First-principles data

Compound  System  Functional  Remark  Result
Ru(0001)-(2×2) with 0.25 ML of O in hcp sites  surface Ru atom (bonded to 9 Ru, and to I of the adsorbate; 1.2 Å below the adsorbate-free surface's top heavy atom) beside intact adsorbed EtI, adsorption density 0.99 nm⁻²  RPBE ΔSCF on r2SCAN+rVV10 geometries  its lab check passed, but had no case like this  binding energy of the Ru 3d5/2 photoemission line (zero at the Fermi level, calibrated using one measured line) 279.62 eV; Ru 3d5/2 CLS relative to the substrate component -0.37 eV
clean RuAl(110) surface  surface Ru atom (bonded to 6 Al and 4 Ru, and to O and C of the adsorbate; 0.1 Å above the adsorbate-free surface's top heavy atom) beside reacted Co(CO)3(NO) (split into C2CoNO3 (on Al and Ru) and CO (on Ru)), adsorption density 1.00 nm⁻²  r2SCAN ΔSCF on r2SCAN+rVV10 geometries  its lab check passed, but had no case like this; its calibration, in a metal, may not carry over; other products may be lower  binding energy of the Ru 3d5/2 photoemission line (zero at the Fermi level, calibrated using one measured line) 278.76 eV